Computed values

compound	space group	system	method	result	observed
PtSe2	-	sheet, -2% biaxial strain in its plane	PBE	minimum optical phonon frequency ω<sub>min</sub> at the Γ point (imaginary modes negative) 172.2 cm⁻¹	-
Heusler MnNi<sub>2</sub>Ge	Fm-3m	-	PBE	minimum optical phonon frequency ω<sub>min</sub> at the Γ point (imaginary modes negative) 131.3 cm⁻¹	-
TaS2	-	sheet, -1.6% biaxial strain in its plane	PBE	minimum optical phonon frequency ω<sub>min</sub> at the Γ point (imaginary modes negative) 224.6 cm⁻¹	-
NbP	P-6m2	-1.5% biaxial strain in the (10-10) plane	r²SCAN	minimum optical phonon frequency ω<sub>min</sub> at the Γ point (imaginary modes negative) 332.7 cm⁻¹	-
SnSi3Ge4	P-43m	+2% biaxial strain in the (001) plane, other dimensions held	PBEsol	minimum optical phonon frequency ω<sub>min</sub> at the Γ point (imaginary modes negative) 72.90 cm⁻¹	-
omega-phase Nb	-	-	GFN1-xTB (tight binding)	minimum optical phonon frequency ω<sub>min</sub> at the Γ point (imaginary modes negative) -121.6 cm⁻¹	-
SiO<sub>2</sub>	P3<sub>1</sub>21	-	r²SCAN	minimum optical phonon frequency ω<sub>min</sub> at the Γ point (imaginary modes negative) 129.4 cm⁻¹; mean high-frequency relative permittivity 2.384; mean long-wavelength refractive index 1.544; double refraction (n<sub>e</sub> − n<sub>o</sub>) 0.009	electronic permittivity = 2.4 (α-quartz), refractive index = 1.553 (quartz, at 589.3 nm, 293 K), size of the birefringence = 0.009 (quartz, amethyst quartz)
PtRb<sub>2</sub>F<sub>6</sub>	P-3m1	-	PBE	minimum optical phonon frequency ω<sub>min</sub> at the Γ point (imaginary modes negative) 49.88 cm⁻¹; mean high-frequency relative permittivity 2.328; mean long-wavelength refractive index 1.526; double refraction (n<sub>e</sub> − n<sub>o</sub>) -0.039	refractive index = 1.541 (single crystal, middle principal value)
Cr<sub>2</sub>HfBaO<sub>7</sub>	Imma	-	PET-OMat-S (machine-learned potential)	minimum optical phonon frequency ω<sub>min</sub> at the Γ point (imaginary modes negative) -518.0 cm⁻¹	-
ordered Sn<sub>0.25</sub>Si<sub>0.75</sub>	P-4m2	+2.25% uniaxial strain along [110]	r²SCAN	minimum optical phonon frequency ω<sub>min</sub> at the Γ point (imaginary modes negative) 108.0 cm⁻¹	-
anatase-type ZrO<sub>2</sub>	I4<sub>1</sub>/amd	on the lattice of SnO2	PBEsol	minimum optical phonon frequency ω<sub>min</sub> at the Γ point (imaginary modes negative) 121.9 cm⁻¹; mean high-frequency relative permittivity 4.497; mean long-wavelength refractive index 2.121; double refraction (n<sub>e</sub> − n<sub>o</sub>) -0.052	unstrained ZrO2 (phase not stated): electronic permittivity = 4.8 (refractive index squared), refractive index = 2.13, size of the birefringence = 0.07
In2AlAs2Sb	P3m1	at 4 GPa	PBEsol	minimum optical phonon frequency ω<sub>min</sub> at the Γ point (imaginary modes negative) 25.34 cm⁻¹	-
MoWS<sub>2</sub>Se<sub>2</sub>	P-6m2	+3% biaxial strain in the (0001) plane, other dimensions held	PBE+D3(BJ)	minimum optical phonon frequency ω<sub>min</sub> at the Γ point (imaginary modes negative) 27.10 cm⁻¹	-
CdPb<sub>3</sub>SeTe<sub>3</sub>	Pmmm	-	PBE	minimum optical phonon frequency ω<sub>min</sub> at the Γ point (imaginary modes negative) -37.77 cm⁻¹	-
ScKO<sub>2</sub>	R-3m	+3% uniaxial strain along [1-100], other dimensions held	LDA	minimum optical phonon frequency ω<sub>min</sub> at the Γ point (imaginary modes negative) 130.0 cm⁻¹	-
B2 AlIr	-	-3% uniaxial strain along [111]	LDA	minimum optical phonon frequency ω<sub>min</sub> at the Γ point (imaginary modes negative) 282.9 cm⁻¹	-
SnMoSi	P3<sub>2</sub>12	-1% biaxial strain in the (0001) plane	r2SCAN+D3(BJ)	minimum optical phonon frequency ω<sub>min</sub> at the Γ point (imaginary modes negative) 111.7 cm⁻¹	-
Ba2ZrSnO6	Fm-3m	on the lattice of Ba2TiSnO6	PBEsol	minimum optical phonon frequency ω<sub>min</sub> at the Γ point (imaginary modes negative) -61.85 cm⁻¹; mean high-frequency relative permittivity 4.600; mean long-wavelength refractive index 2.145; double refraction (n<sub>e</sub> − n<sub>o</sub>) 0.000	-
ReW<sub>2</sub>O<sub>9</sub>	P-3m1	-	PET-OMAD-S (machine-learned potential)	minimum optical phonon frequency ω<sub>min</sub> at the Γ point (imaginary modes negative) 153.5 cm⁻¹	-
Sn<sub>2</sub>LaLiO<sub>6</sub>	P4/mmm	-	MACE-MPA-0 (machine-learned potential)	minimum optical phonon frequency ω<sub>min</sub> at the Γ point (imaginary modes negative) -266.8 cm⁻¹	-
AgCuCl2	R-3m	-	PET-OMat-S (machine-learned potential)	minimum optical phonon frequency ω<sub>min</sub> at the Γ point (imaginary modes negative) -45.49 cm⁻¹	-
TaTiO<sub>4</sub>	P-4m2	-	MACE-MPA-0 (machine-learned potential)	minimum optical phonon frequency ω<sub>min</sub> at the Γ point (imaginary modes negative) -136.5 cm⁻¹	-
Mg<sub>2</sub>HgSeTe<sub>2</sub>	P3m1	+2.4% biaxial strain in the (0001) plane	PBE+D3(BJ)	minimum optical phonon frequency ω<sub>min</sub> at the Γ point (imaginary modes negative) 19.54 cm⁻¹	-
chalcopyrite InCuSe<sub>2</sub>	-	at 0.5 GPa	PBE	minimum optical phonon frequency ω<sub>min</sub> at the Γ point (imaginary modes negative) 55.98 cm⁻¹	-
Co<sub>2</sub>As	P4/nmm	-	PET-OMat-S (machine-learned potential)	minimum optical phonon frequency ω<sub>min</sub> at the Γ point (imaginary modes negative) 86.54 cm⁻¹	-
GeSi<sub>2</sub>	P-3m1	-	PBEsol	minimum optical phonon frequency ω<sub>min</sub> at the Γ point (imaginary modes negative) 70.20 cm⁻¹	-
Ta<sub>2</sub>NbO<sub>6</sub>	P-3m1	+2.4% biaxial strain in the (0001) plane	CHGNet 0.3.0 (machine-learned potential)	minimum optical phonon frequency ω<sub>min</sub> at the Γ point (imaginary modes negative) 58.02 cm⁻¹	-
Fe<sub>2</sub>BiTiO<sub>6</sub>	R3	-	PET-OMat-S (machine-learned potential)	minimum optical phonon frequency ω<sub>min</sub> at the Γ point (imaginary modes negative) 107.6 cm⁻¹	-
Ca<sub>4</sub>AsNbS<sub>8</sub>	C2/m	-	PET-MAD-S 1.6 (machine-learned potential)	minimum optical phonon frequency ω<sub>min</sub> at the Γ point (imaginary modes negative) -167.4 cm⁻¹	-
CdZnTe2	P3m1	+1.5% uniaxial strain along [11-20]	bond-order (force field)	minimum optical phonon frequency ω<sub>min</sub> at the Γ point (imaginary modes negative) 61.78 cm⁻¹	-
VTi<sub>7</sub>	P-6m2	-	GFN1-xTB (tight binding)	minimum optical phonon frequency ω<sub>min</sub> at the Γ point (imaginary modes negative) 54.80 cm⁻¹	-
rock salt BiLu	Fm-3m	+1.6% uniaxial strain along [111], other dimensions held	PBEsol	minimum optical phonon frequency ω<sub>min</sub> at the Γ point (imaginary modes negative) 116.0 cm⁻¹	-